Calculated properties

diamond cubic elemental silicon (No. 227), substitutional yttrium impurity (YSi), charge 0, spin 1/2, about C1 symmetry, nucleus: Si with 4 Si at 2.35 to 2.36 Å, 5.32 Å from the atom with the most spin by r2SCAN on HSE06 geometries (remark: sensitive to the k-mesh; the isotropic part lacks core polarization) => isotropic ²⁹Si hyperfine coupling a -30.4 MHz, axial ²⁹Si hyperfine coupling b (A∥ = a + 2b) -3.44 MHz